Computed values

- LaSe2S (Cmcm): r2SCAN+rVV10 energy cost of exfoliation per unit area (ΔE_exf) 22.4 meV Å⁻², E_exfol/atom 44 meV atom⁻¹, Fermi-level DOS of the isolated layer 0.16 per eV per atom, single-layer work function Φ 5.82 eV, monolayer thickness excluding van der Waals radii 8.79 Å
- lanthanum oxyiodide (P4/nmm): r2SCAN+rVV10 energy cost of exfoliation per unit area (ΔE_exf) 16.2 meV Å⁻², E_exfol/atom 47 meV atom⁻¹, monolayer ionization potential 6.89 eV, electron affinity EEA of the free-standing monolayer 2.97 eV
- Nb3TeI7 (P6_3mc): r2SCAN+rVV10 energy cost of exfoliation per unit area (ΔE_exf) 18.0 meV Å⁻², E_exfol/atom 83 meV atom⁻¹, work function difference ΔΦ between the two faces of the monolayer 0.66 eV, monolayer thickness excluding van der Waals radii 3.94 Å, strain ε of the layer when freed from the bulk 0.0 %
- Ag4Te2SeS5 (Amm2): r2SCAN+rVV10 energy cost of exfoliation per unit area (ΔE_exf) 17.9 meV Å⁻², E_exfol/atom 51 meV atom⁻¹, exfoliation energy E_exf referenced to a more stable stacking sequence 22.3 meV Å⁻², Fermi-level DOS of the isolated layer 0.22 per eV per atom, single-layer work function Φ 4.85 eV
- ZrGeTe3Se (Cmc2_1): r2SCAN+rVV10 energy cost of exfoliation per unit area (ΔE_exf) 23.6 meV Å⁻², E_exfol/atom 86 meV atom⁻¹, monolayer ionization potential 4.77 eV, electron affinity EEA of the free-standing monolayer 3.92 eV
- BiSbOSe2 (P4/nmm): r2SCAN+rVV10 energy cost of exfoliation per unit area (ΔE_exf) 30.7 meV Å⁻², E_exfol/atom 49 meV atom⁻¹, monolayer ionization potential 4.61 eV, electron affinity EEA of the free-standing monolayer 4.50 eV
- RhSnS4 (C2/m): r2SCAN+rVV10 energy cost of exfoliation per unit area (ΔE_exf) 26.6 meV Å⁻², E_exfol/atom 99 meV atom⁻¹, exfoliation energy E_exf referenced to a more stable stacking sequence 33.1 meV Å⁻², Fermi-level DOS of the isolated layer 0.58 per eV per atom, single-layer work function Φ 6.67 eV
- YInTe3 (Ama2): r2SCAN+rVV10 energy cost of exfoliation per unit area (ΔE_exf) 10.5 meV Å⁻², E_exfol/atom 34 meV atom⁻¹, exfoliation energy E_exf referenced to a more stable stacking sequence 14.8 meV Å⁻²
- PtTe2Se2 (C2/m): r2SCAN+rVV10 energy cost of exfoliation per unit area (ΔE_exf) 21.7 meV Å⁻², E_exfol/atom 90 meV atom⁻¹, Fermi-level DOS of the isolated layer 0.19 per eV per atom, single-layer band overlap 0.48 eV, single-layer work function Φ 4.74 eV
- MnTa2S5 (Cmcm): r2SCAN+rVV10 energy cost of exfoliation per unit area (ΔE_exf) 17.8 meV Å⁻², E_exfol/atom 58 meV atom⁻¹, exfoliation energy E_exf referenced to a more stable stacking sequence 18.0 meV Å⁻², single-layer work function Φ 5.48 eV, monolayer thickness excluding van der Waals radii 4.49 Å
- InTeF (P2_1/m): r2SCAN+rVV10 energy cost of exfoliation per unit area (ΔE_exf) 16.8 meV Å⁻², E_exfol/atom 68 meV atom⁻¹, monolayer ionization potential 5.52 eV, electron affinity EEA of the free-standing monolayer 3.66 eV
- MnCr3Te8 (R-3m): r2SCAN+rVV10 energy cost of exfoliation per unit area (ΔE_exf) 23.2 meV Å⁻², E_exfol/atom 97 meV atom⁻¹, exfoliation energy E_exf referenced to a more stable stacking sequence 26.6 meV Å⁻², Fermi-level DOS of the isolated layer 0.31 per eV per atom, single-layer work function Φ 5.42 eV
- Cd2MnI6 (P-31m): r2SCAN+U+rVV10 energy cost of exfoliation per unit area (ΔE_exf) 12.6 meV Å⁻², E_exfol/atom 65 meV atom⁻¹, monolayer ionization potential 6.49 eV
- Y2GeAt2 (R-3m): r2SCAN+rVV10 energy cost of exfoliation per unit area (ΔE_exf) 15.1 meV Å⁻², E_exfol/atom 47 meV atom⁻¹, monolayer ionization potential 4.53 eV
- ZrTaTe4 (C2/m): r2SCAN+rVV10 energy cost of exfoliation per unit area (ΔE_exf) 22.7 meV Å⁻², E_exfol/atom 96 meV atom⁻¹, exfoliation energy E_exf referenced to a more stable stacking sequence 23.1 meV Å⁻², Fermi-level DOS of the isolated layer 0.46 per eV per atom, single-layer work function Φ 4.65 eV
- FeBAs2O6 (C2/c): r2SCAN+U+rVV10 energy cost of exfoliation per unit area (ΔE_exf) 16.1 meV Å⁻², E_exfol/atom 32 meV atom⁻¹, E_exf (unrelaxed layer) 20.6 meV Å⁻², monolayer ionization potential 6.03 eV
- CuRhF5 (C2/c): r2SCAN+rVV10 energy cost of exfoliation per unit area (ΔE_exf) 14.7 meV Å⁻², E_exfol/atom 41 meV atom⁻¹, monolayer ionization potential 7.85 eV, electron affinity EEA of the free-standing monolayer 6.99 eV
- TiTeSe (P3m1): r2SCAN+rVV10 energy cost of exfoliation per unit area (ΔE_exf) 21.6 meV Å⁻², E_exfol/atom 83 meV atom⁻¹, Fermi-level DOS of the isolated layer 0.39 per eV per atom, work function difference ΔΦ between the two faces of the monolayer 0.17 eV, monolayer thickness excluding van der Waals radii 3.22 Å
- Nb2PTe2 (R-3m): r2SCAN+rVV10 energy cost of exfoliation per unit area (ΔE_exf) 21.9 meV Å⁻², E_exfol/atom 51 meV atom⁻¹, exfoliation energy E_exf referenced to a more stable stacking sequence 24.8 meV Å⁻², Fermi-level DOS of the isolated layer 0.40 per eV per atom, single-layer work function Φ 4.64 eV
- HgB2C8N8 (P-3m1): r2SCAN+rVV10 energy cost of exfoliation per unit area (ΔE_exf) 22.4 meV Å⁻², E_exfol/atom 62 meV atom⁻¹, monolayer ionization potential 9.92 eV
- Ta3I7 (Cmce): r2SCAN+rVV10 energy cost of exfoliation per unit area (ΔE_exf) 16.6 meV Å⁻², E_exfol/atom 79 meV atom⁻¹, monolayer ionization potential 5.17 eV, electron affinity EEA of the free-standing monolayer 4.15 eV
- Mg2NiBr6 (C2/m): r2SCAN+U+rVV10 energy cost of exfoliation per unit area (ΔE_exf) 12.3 meV Å⁻², E_exfol/atom 51 meV atom⁻¹, monolayer ionization potential 7.30 eV, electron affinity EEA of the free-standing monolayer 4.53 eV
- MgAl2Se2S2 (R-3m): r2SCAN+rVV10 energy cost of exfoliation per unit area (ΔE_exf) 14.7 meV Å⁻², E_exfol/atom 26 meV atom⁻¹, monolayer ionization potential 5.85 eV, electron affinity EEA of the free-standing monolayer 2.93 eV
- Li2CeCl6 (P-31c): r2SCAN+rVV10 energy cost of exfoliation per unit area (ΔE_exf) 10.9 meV Å⁻², E_exfol/atom 45 meV atom⁻¹, monolayer ionization potential 8.62 eV, electron affinity EEA of the free-standing monolayer 6.63 eV